DFT results

According to r2SCAN on HSE06 geometries, O on N's site next to S on N's site in BN (F-43m) (charge +1, spin 1/2, about Cs symmetry, nucleus: B with 2 N at 1.47 Å and 1 S at 1.70 Å, with the most spin) (remark: this charge is never the stable one) has a nuclear quadrupole coupling constant of ¹¹B of -0.81 MHz and a spin density integrated over the atom's Voronoi cell of 0.454 electrons.